Computed values

When I_At in monoclinic PbAt2 [C2/m] (1 in every 24 substituted) is calculated with DFT (LDA), the substitution energy is -0.45 eV.
We ran SG4 on the (10-10) surface of Sc3Pd2Ni [P-3m1] (7.9 Å film) (remark: doubtful: it includes the strain energy of another functional's geometry) and found that its surface energy is 1.60 J/m².
When As_P (site 2 of 4) in monoclinic SrP3 [C2/m] (1 in every 24 substituted) is calculated with DFT-PBEsol, the substitution energy is 0.27 eV.
When Cd_Ga in orthorhombic GaSc3O6 [Cmc21] (1 in every 4 substituted) is calculated with DFT-HSE06, the theoretical widest gap near the Fermi level is 4.477 eV, the theoretical gap between filled and empty levels is 0.637 eV, the net spin moment of the cell is 1 μB and the largest spin moment on one atom is 0.472 μB.
We ran DFT-r2SCAN on the tetragonal Ga2MgSiAs4(100) surface [I-42m] (5.8 Å thick) and found that its surface energy is 1.02 J/m².
When monoclinic BiAcLi2RbSb [C2/m] is calculated with r²SCAN+D3(BJ), the hole mass (harmonic mean over directions) is 0.277 m_e and the energy of mixing from RbLi2AcBi2 and RbLi2AcSb2 in the P-3m1 structure is 0.669 meV/atom.
We ran DFT-r2SCAN on Fe_Pt in tetragonal NiPtRh2 [P4/mmm] (1 in every 8 substituted) and found that its density of states within about 0.4 eV of the Fermi level is 1.106 states/eV per atom, its net spin moment of the cell is 20.99 μB and its largest spin moment on one atom is 3.288 μB.
When neutral V_Si (site 13 of 13) in monoclinic ordered Sn0.1875Si0.8125 [Cm] (supercell of 48 atoms) is calculated with N12, the theoretical gap between filled and empty levels is 0.000 eV.